YInI<sub>6</sub>, neutral Y antisite on the In site (YIn) in a sheet, 32 atoms per supercell by r2SCAN+D3(BJ) → valence band maximum below the vacuum level 6.86 eV
BiInSe3 in Pnma, (100) surface, 4.9 Å film by PBEsol+D3(BJ) → valence band maximum below the vacuum level 5.41 eV
TeSe2, sheet by LDA → valence band maximum below the vacuum level 5.83 eV
PbVO<sub>3</sub>Cl in Pnma, (001)-oriented surface, film thickness 10.7 Å by LDA → valence band maximum below the vacuum level 7.59 eV